K4TiMn2As4 (space group I-42m, No. 121), transition: Néel; r²SCAN+rVV10 fit to orders, Monte Carlo; Néel temperature T$_{N}$ from a fit to the energies of magnetic orderings 131 K
PdMnF$_{4}$ (space group Pmn2$_{1}$); r²SCAN+U fit to orders, Monte Carlo; Néel temperature T$_{N}$ from a fit to the energies of magnetic orderings 206 K
FeCsF$_{4}$ (space group P4/mmm); r²SCAN+U fit to orders, Monte Carlo; Néel temperature T$_{N}$ from a fit to the energies of magnetic orderings 201 K [experiment: FeCsF4 (P4/nmm): Néel temperature 160 K]
NiCs$_{2}$I$_{4}$ (space group Cmcm); r²SCAN+rVV10 fit to orders, Monte Carlo; Néel temperature T$_{N}$ from a fit to the energies of magnetic orderings 31 K
SnFeCsS$_{4}$ (space group Cm), transition: Néel; r²SCAN+rVV10 fit to orders, Monte Carlo; Néel temperature T$_{N}$ from a fit to the energies of magnetic orderings 244 K
MnO$_{2}$ (space group I4/m), transition: Néel; r²SCAN+U fit to orders, Monte Carlo; Néel temperature T$_{N}$ from a fit to the energies of magnetic orderings 106 K [experiment: Néel temperature 24.5 K (α, bulk)]
NiCo2O3 (space group P-3m1), transition: Néel; r²SCAN+U fit to orders, Monte Carlo; Néel temperature T$_{N}$ from a fit to the energies of magnetic orderings 305 K
rhombohedral FeLaO$_{3}$, transition: Néel; r²SCAN+U fit to orders, Monte Carlo; Néel temperature T$_{N}$ from a fit to the energies of magnetic orderings 647 K [experiment: FeLaO3 (perovskite, Pnma): Néel temperature 750 K (G-type)]
Mo$_{2}$NaF$_{7}$ (space group Fm$\bar{3}$m), transition: Néel; r²SCAN+U fit to orders, Monte Carlo; Néel temperature T$_{N}$ from a fit to the energies of magnetic orderings 272 K
CrVWO6 (space group P42nm), transition: Néel; r²SCAN+U fit to orders, Monte Carlo; Néel temperature T$_{N}$ from a fit to the energies of magnetic orderings 90 K
ilmenite TiNiO$_{3}$ (space group R$\bar{3}$), transition: Néel; r²SCAN+U fit to orders, Monte Carlo; Néel temperature T$_{N}$ from a fit to the energies of magnetic orderings 13 K [experiment: Néel temperature 23.2 K (ilmenite)]
FeRbO$_{2}$ (space group I$\bar{4}$2d); r²SCAN+U fit to orders, Monte Carlo; Néel temperature T$_{N}$ from a fit to the energies of magnetic orderings 806 K
Co$_{2}$CsF$_{7}$ (space group Pmc2$_{1}$); r²SCAN+U fit to orders, Monte Carlo; Néel temperature T$_{N}$ from a fit to the energies of magnetic orderings 320 K
OsGd$_{2}$O$_{7}$ (space group Cmcm), transition: Néel; r²SCAN fit to orders, Monte Carlo; Néel temperature T$_{N}$ from a fit to the energies of magnetic orderings 4 K
Co$_{3}$La$_{2}$O$_{2}$Se$_{4}$ (space group P$\bar{4}$m2), transition: Néel; r²SCAN fit to orders, Monte Carlo; Néel temperature T$_{N}$ from a fit to the energies of magnetic orderings 193 K
CoCu$_{2}$Cl$_{4}$ (space group I$\bar{4}$2m); r²SCAN+U fit to orders, Monte Carlo; Néel temperature T$_{N}$ from a fit to the energies of magnetic orderings 1 K